Calculated properties

According to the study of a defect (r²SCAN, against HSE06's band edges, with one trapped carrier's self-interaction removed), a Zn(In) center in bixbyite In2O3 in Ia-3 has a defect formation energy for a midgap Fermi level, minimized over the allowed atomic chemical potentials of 1.88 eV.
At the r²SCAN+U+rVV10 level, a CrNaF6(103) slab in P42/mcm (remark: may be polar) shows a specific surface energy of 0.28 J m-2.
According to r²SCAN+rVV10, AgCs in Fm-3m has a volume of 51.7 Å³/atom.
According to r2SCAN, InTlNi6N2 in Fm-3m has a modulus of rigidity of 66 GPa and a Young's modulus of 179 GPa.
According to LDA, a MoMg2B4(0001) slab in R-3m has a specific surface energy of 0.99 J m-2.
At the r²SCAN+U level, V9RhCr2Mg6O24 in P-1 shows a volume of 10.7 Å³/atom.
According to r²SCAN+rVV10, ordered HfPtSn0.5Ge0.5 in P-4m2 has an E_f of -1.05 eV/atom.
According to r2SCAN, MnMgSi in P4/nmm has a maximum on-site magnetic moment of 3.30 μ_B, a saturation magnetic polarisation Js of 0.00 T, a magnitude of the spin polarization at the Fermi level of 0.00 % and an energy advantage of parallel spin alignment over the best alternative arrangement of -76 meV per magnetic atom.